Simulation summary

With r²SCAN, we obtain for Ba4GaAl3 (Pmm2) an unscreened plasma frequency of 2.34 eV, an rms band velocity at the Fermi level of 3.14 ×10⁵ m/s, a resistivity–mean free path product (ρλ) of 30.7 ×10⁻¹⁶ Ω m², a lowest plasma frequency ωp of 1.59 eV, a maximum plasma frequency of 3.18 eV and an electrical resistivity times electron mean free path (ρ·λ) for transport along the best axis of 18.2 ×10⁻¹⁶ Ω m². With r²SCAN, we obtain for La6Ir3Au (P2_1/m) an unscreened plasma frequency of 1.79 eV, an rms band velocity at the Fermi level of 2.49 ×10⁵ m/s, a resistivity–mean free path product (ρλ) of 41.7 ×10⁻¹⁶ Ω m², a lowest plasma frequency ωp of 1.59 eV, a maximum plasma frequency of 2.01 eV and an electrical resistivity times electron mean free path (ρ·λ) for transport along the best axis of 34.0 ×10⁻¹⁶ Ω m². With r²SCAN, we obtain for Ti6Co2Rh (Immm) an unscreened plasma frequency of 1.75 eV, an rms band velocity at the Fermi level of 1.44 ×10⁵ m/s, a resistivity–mean free path product (ρλ) of 25.4 ×10⁻¹⁶ Ω m², a lowest plasma frequency ωp of 1.72 eV, a maximum plasma frequency of 1.81 eV and an electrical resistivity times electron mean free path (ρ·λ) for transport along the best axis of 23.6 ×10⁻¹⁶ Ω m². Calculations on NbV2C (Cmcm) with r²SCAN yield an unscreened plasma frequency of 4.05 eV, an rms band velocity at the Fermi level of 4.20 ×10⁵ m/s, a resistivity–mean free path product (ρλ) of 13.3 ×10⁻¹⁶ Ω m², a lowest plasma frequency ωp of 3.97 eV, a maximum plasma frequency of 4.17 eV and an electrical resistivity times electron mean free path (ρ·λ) for transport along the best axis of 12.6 ×10⁻¹⁶ Ω m².